When Cu2GaBiO6 [R3] is calculated with SevenNet-0 (machine-learned potential), the volume is 11.2 Å³ per atom.
When CaCo2Si2N [I4/mmm] is calculated with HSE, the volume is 13.4 Å³ per atom.